First-principles data

At the ωB97X-D3(BJ) level, gaseous Cr(C2Me2)(CO)4⁻ (doublet, anion of: (2-butyne)tetracarbonylchromium) shows a lowest spin population on any one carbonyl ligand from Hirshfeld analysis of -0.01 and a maximum Hirshfeld spin population on a single CO ligand of 0.14.